Simulation summary

[r²SCAN on r²SCAN+rVV10 geometries] clean AlN(10-10) surface, C atom (bonded to 3 H and C; one of 4 alike) of intact adsorbed Hf(NEtMe)4, at a coverage of 0.59/nm² (remark: partly dissociated, with a bond stretched by over 18%; at best metastable, as a reacted form is lower): ground-state Bader charge of C = 0.01 e, Q_Bader of C (final state, incl. core-hole charge) = -1.12 e, gain in QTAIM electron population of the adsorbate due to the core hole (exaggerates the charge transfer) = 0.13, spread of initial-state C 1s binding-energy shifts over like sites (maximum minus minimum) = 0.37 eV
[r²SCAN on r²SCAN+rVV10 geometries] clean TiN(100) surface, C atom (in C12H29N3Ta; bonded to N and 3 C) of the adsorbed product of the step Ta(NtBu)(NEt2)3 → Ta(NtBu)(NEt2)2* + NEt2*, at a coverage of 0.86/nm² (remark: the product may have lower forms): ground-state Bader charge of C = 0.45 e
[r²SCAN on r²SCAN+rVV10 geometries] (-111)-oriented monoclinic ZrO2 after surface hydroxylation (4.5 × 10¹⁴ OH/cm² in bridging sites), C atom (bonded to H, O and 2 C) of intact adsorbed AlMe2(OiPr), at a coverage of 0.75/nm² (remark: a bond of the surface opens): ground-state Bader charge of C = 0.49 e, Q_Bader of C (final state, incl. core-hole charge) = -0.59 e, gain in QTAIM electron population of the adsorbate due to the core hole (exaggerates the charge transfer) = 0.13
[r²SCAN on r²SCAN+rVV10 geometries] bare Ge(100) slab with p(2×2) dimer buckling, C atom (bonded to 3 F and C; one of 2 alike) of intact adsorbed hexafluoroacetylacetone (enol), at a coverage of 0.78/nm²: ground-state Bader charge of C = 1.82 e, spread of initial-state C 1s binding-energy shifts over like sites (maximum minus minimum) = 0.15 eV